Computed values

DFT (r2SCAN) run on B4 ZnO, As substituting for O, total magnetization (μB): 1 for q = +2, 2 for q = +1, metastable minimum for q = +2 (remark: one charge is never the lowest (negative U); one charge would lose its carrier to a band) finished: configuration-coordinate difference ΔQ between the q = +2 and q = +1 equilibrium geometries = 2.19 amu^½ Å, largest atomic displacement between the +2 and +1 charge states = 0.13 Å
HISS run on monoclinic HfO2 (space group P21/c), Nb on Hf's site next to Si on Hf's site, net spin 1 μB at charge -2 and 2 μB at charge -3 (remark: may be a broken-symmetry spin state; the pair isn't bound at some charges) finished: configuration-coordinate difference ΔQ between the q = -2 and q = -3 equilibrium geometries = 1.84 amu^½ Å, largest atomic displacement between the -2 and -3 charge states = 0.13 Å
DD-r2SCAN run on monoclinic ZrO2 (space group P2_1/c), Zn substituting for Zr, μ_tot(q = 0) = 0 μB, μ_tot(q = -1) = 1 μB (remark: one charge is never the lowest (negative U)) finished: configuration-coordinate difference ΔQ between the q = 0 and q = -1 equilibrium geometries = 4.31 amu^½ Å, largest atomic displacement between the 0 and -1 charge states = 0.76 Å
DFT (r2SCAN) run on α-Al2O3 (space group R-3c), Tc on Al's site, net spin 2 μB at charge +2 and 3 μB at charge +1 finished: configuration-coordinate difference ΔQ between the q = +2 and q = +1 equilibrium geometries = 0.98 amu^½ Å, largest atomic displacement between the +2 and +1 charge states = 0.10 Å
hybrid DFT (HSE06) run on hexagonal La2O3 (space group P-3m1), C on La's site, net spin 3 μB at charge +4 and 2 μB at charge +3, in a metastable form at charge +3 (remark: it has rearranged away from the named sites; the same atoms are lower as another defect; the spin is unsure) finished: configuration-coordinate difference ΔQ between the q = +4 and q = +3 equilibrium geometries = 3.75 amu^½ Å, largest atomic displacement between the +4 and +3 charge states = 0.20 Å
HISS run on rhombohedral LaAlO3 (space group R-3c), vacancy of La, net spin 4 μB at charge +1 and 3 μB at charge 0 (remark: the spin is unsure) finished: configuration-coordinate difference ΔQ between the q = +1 and q = 0 equilibrium geometries = 3.25 amu^½ Å, largest atomic displacement between the +1 and 0 charge states = 0.25 Å
DD-r2SCAN run on Si2N2O (space group Cmc2_1), N-on-O antisite, total magnetization (μB): 2 for q = +1, 1 for q = 0, metastable minimum for q = 0 finished: configuration-coordinate difference ΔQ between the q = +1 and q = 0 equilibrium geometries = 1.69 amu^½ Å, largest atomic displacement between the +1 and 0 charge states = 0.27 Å
hybrid DFT (HSE06) run on BN (space group F-43m), interstitial B, net spin 0 μB at charge +3 and 1 μB at charge +2 (remark: one charge is never the lowest (negative U)) finished: configuration-coordinate difference ΔQ between the q = +3 and q = +2 equilibrium geometries = 2.36 amu^½ Å, largest atomic displacement between the +3 and +2 charge states = 0.65 Å
HISS run on diamond cubic Si, In substitutional complexed with a Se substitutional, μ_tot(q = +1) = 0 μB, μ_tot(q = 0) = 1 μB finished: configuration-coordinate difference ΔQ between the q = +1 and q = 0 equilibrium geometries = 1.21 amu^½ Å, largest atomic displacement between the +1 and 0 charge states = 0.08 Å
DD-r2SCAN run on cubic BAs, Sb substituting for B, μ_tot(q = +1) = 1 μB, μ_tot(q = 0) = 0 μB finished: configuration-coordinate difference ΔQ between the q = +1 and q = 0 equilibrium geometries = 4.91 amu^½ Å, largest atomic displacement between the +1 and 0 charge states = 0.42 Å
DD-r2SCAN run on diamond (C), C vacancy complexed with the H interstitial, μ_tot(q = 0) = 1 μB, μ_tot(q = -1) = 2 μB (remark: may be a broken-symmetry spin state) finished: configuration-coordinate difference ΔQ between the q = 0 and q = -1 equilibrium geometries = 0.37 amu^½ Å, largest atomic displacement between the 0 and -1 charge states = 0.06 Å
HISS run on 4H-SiC (space group P6_3mc), vacant C site complexed with the H interstitial, C_k site, net magnetic moment 0 μB when the charge is +1 and 1 μB when it is 0 finished: configuration-coordinate difference ΔQ between the q = +1 and q = 0 equilibrium geometries = 1.26 amu^½ Å, largest atomic displacement between the +1 and 0 charge states = 0.26 Å
DD-r2SCAN run on α-quartz GeO2, Al substituting for Ge, total magnetization (μB): 2 for q = +1, 1 for q = 0, metastable minimum for q = 0 finished: configuration-coordinate difference ΔQ between the q = +1 and q = 0 equilibrium geometries = 2.85 amu^½ Å, largest atomic displacement between the +1 and 0 charge states = 0.20 Å
hybrid DFT (HSE06) run on bixbyite In2O3, Sn substituting for In complexed with a vacant In site, 6-fold O-coordinated In site (mean distance 2.18 Å) and 6-fold O-coordinated In site (mean distance 2.19 Å), total magnetic moment 1 μB for q = +1 and 0 μB for q = 0 (remark: one charge is never the lowest (negative U)) finished: configuration-coordinate difference ΔQ between the q = +1 and q = 0 equilibrium geometries = 3.46 amu^½ Å, largest atomic displacement between the +1 and 0 charge states = 0.13 Å
hybrid DFT (HSE06) run on near-interfacial arsenic vacancy in the Al2O3/In0.5Ga0.5As(110) system, site 7.1 Å inside In0.5Ga0.5As from interface 1, where the upper (110) face of In0.5Ga0.5As meets Al2O3, with 2 Ga and 2 In nearest neighbours (remark: one site in one model; one charge is only metastable; this method missed its lab check; includes rebonding) finished: configuration-coordinate difference ΔQ between the +1 and -1 charge states = 17.7 amu^½ Å
hybrid DFT (HSE06) run on oxygen vacancy near the a-Al2O3/β-Ga2O3(-201) interface, a-Al2O3 side, 3.7 Å from interface 1, site with 3 Al nearest neighbors (remark: one site in one model; one charge is only metastable; a lower structure may be missing; this method missed its lab check; includes rebonding) finished: configuration-coordinate difference ΔQ between the +2 and 0 charge states = 11.9 amu^½ Å
HISS run on cassiterite (SnO2), Mg substituting for Sn, μ_tot(q = 0) = 2 μB, μ_tot(q = -1) = 1 μB finished: configuration-coordinate difference ΔQ between the q = 0 and q = -1 equilibrium geometries = 3.24 amu^½ Å, largest atomic displacement between the 0 and -1 charge states = 0.19 Å
hybrid DFT (HSE06) run on anatase (TiO2), Zn substituting for Ti, μ_tot(q = +2) = 2 μB, μ_tot(q = +1) = 1 μB (remark: the same atoms are lower as another defect) finished: configuration-coordinate difference ΔQ between the q = +2 and q = +1 equilibrium geometries = 2.28 amu^½ Å, largest atomic displacement between the +2 and +1 charge states = 0.16 Å
DD-r2SCAN run on diamond-cubic Ge, P–vacancy pair, μ_tot(q = -2) = 1 μB, μ_tot(q = -3) = 0 μB (remark: less sure for a partly filled level) finished: configuration-coordinate difference ΔQ between the q = -2 and q = -3 equilibrium geometries = 1.55 amu^½ Å, largest atomic displacement between the -2 and -3 charge states = 0.06 Å
hybrid DFT (HSE06) run on zinc-blende SiGe (space group F-43m), C on Si's site next to a vacancy of Ge, an ordered alloy, net spin 0 μB at charge 0 and 1 μB at charge -1 (remark: the same atoms are lower as another defect; the spin is unsure; may be a broken-symmetry spin state) finished: configuration-coordinate difference ΔQ between the q = 0 and q = -1 equilibrium geometries = 5.49 amu^½ Å, largest atomic displacement between the 0 and -1 charge states = 0.51 Å
HISS run on zinc-blende ZnSe, Se-on-Zn antisite, μ_tot(q = +2) = 0 μB, μ_tot(q = +1) = 1 μB finished: configuration-coordinate difference ΔQ between the q = +2 and q = +1 equilibrium geometries = 5.16 amu^½ Å, largest atomic displacement between the +2 and +1 charge states = 0.50 Å
HISS run on wurtzite AlN (space group P6_3mc), Li substituting for Al, μ_tot(q = 0) = 2 μB, μ_tot(q = -1) = 1 μB finished: configuration-coordinate difference ΔQ between the q = 0 and q = -1 equilibrium geometries = 1.31 amu^½ Å, largest atomic displacement between the 0 and -1 charge states = 0.15 Å
DD-r2SCAN run on wurtzite GaN, Ca substituting for Ga complexed with P substituting for N, total magnetization (μB): 0 for q = +1, 1 for q = 0, metastable minimum for q = +1 (remark: it has rearranged away from the named sites) finished: configuration-coordinate difference ΔQ between the q = +1 and q = 0 equilibrium geometries = 12.91 amu^½ Å, largest atomic displacement between the +1 and 0 charge states = 1.02 Å
hybrid DFT (HSE06) run on beta-Si3N4 (space group P6_3/m), vacant N site complexed with the H interstitial, at the N site with 3 Si neighbors (average distance 1.73 Å), spin moment 1 μB in the +1 charge state and 0 μB in the 0 charge state, with the 0 charge state in a metastable structure (remark: one charge is never the lowest (negative U)) finished: configuration-coordinate difference ΔQ between the q = +1 and q = 0 equilibrium geometries = 2.63 amu^½ Å, largest atomic displacement between the +1 and 0 charge states = 0.28 Å
HISS run on ordered Hf0.5Zr0.5O2 (space group Pc), Rh substituting for Hf, μ_tot(q = 0) = 1 μB, μ_tot(q = -1) = 0 μB finished: configuration-coordinate difference ΔQ between the q = 0 and q = -1 equilibrium geometries = 1.75 amu^½ Å, largest atomic displacement between the 0 and -1 charge states = 0.18 Å
hybrid DFT (HSE06) run on CuAu-type In0.5Ga0.5As, Ru substituting for Ga, μ_tot(q = +1) = 0 μB, μ_tot(q = 0) = 1 μB finished: configuration-coordinate difference ΔQ between the q = +1 and q = 0 equilibrium geometries = 3.35 amu^½ Å, largest atomic displacement between the +1 and 0 charge states = 0.14 Å
DFT (r2SCAN) run on rock-salt MgO, Zn substituting for Mg, μ_tot(q = +1) = 1 μB, μ_tot(q = 0) = 0 μB (remark: one charge would lose its carrier to a band) finished: configuration-coordinate difference ΔQ between the q = +1 and q = 0 equilibrium geometries = 0.56 amu^½ Å, largest atomic displacement between the +1 and 0 charge states = 0.06 Å
hybrid DFT (HSE06) run on O vacancy in the interfacial region between an amorphous Al2O3 film and the ZnO(11-20) substrate, a-Al2O3 side, 4.2 Å from interface 1, site with 3 Al nearest neighbors (remark: one site in one model; one charge is only metastable; a lower structure may be missing; this method missed its lab check; includes rebonding) finished: configuration-coordinate difference ΔQ between the +2 and 0 charge states = 9.9 amu^½ Å
hybrid DFT (HSE06) run on alpha-quartz SiO2 (space group P3221), C on O's site next to interstitial Cu, net spin 1 μB at charge -2 and 0 μB at charge -3, in a metastable form at charge -3 (remark: one charge is never the lowest (negative U); an unsure charge correction) finished: configuration-coordinate difference ΔQ between the q = -2 and q = -3 equilibrium geometries = 5.20 amu^½ Å, largest atomic displacement between the -2 and -3 charge states = 0.47 Å
DD-r2SCAN run on HfSiO4 (space group I4_1/amd), B substituting for Si, μ_tot(q = 0) = 1 μB, μ_tot(q = -1) = 0 μB finished: configuration-coordinate difference ΔQ between the q = 0 and q = -1 equilibrium geometries = 4.01 amu^½ Å, largest atomic displacement between the 0 and -1 charge states = 0.45 Å
hybrid DFT (HSE06) run on zinc-blende GaAs (space group F-43m), Ga-on-As antisite complexed with the H interstitial, μ_tot(q = +1) = 0 μB, μ_tot(q = 0) = 1 μB (remark: the spin is unsure) finished: configuration-coordinate difference ΔQ between the q = +1 and q = 0 equilibrium geometries = 3.78 amu^½ Å, largest atomic displacement between the +1 and 0 charge states = 0.30 Å
hybrid DFT (HSE06) run on Si on Hf's site near the interface of orthorhombic Hf0.5Zr0.5O2(100) on amorphous SiO2, 4.5 Å into the orthorhombic Hf0.5Zr0.5O2 from interface 1, at a site bonded to 7 O (remark: one site in one model; this method missed its lab check; includes rebonding) finished: configuration-coordinate difference ΔQ between the 0 and -2 charge states = 7.6 amu^½ Å